Computed values

bulk crystalline PbF2 (space group Fm-3m), etch reaction PbF2(s) + CH3OH(g) → PbF(OCH3)(g) + HF(g) by r2SCAN+rVV10 -> overall reaction energy per atom removed 3.01 eV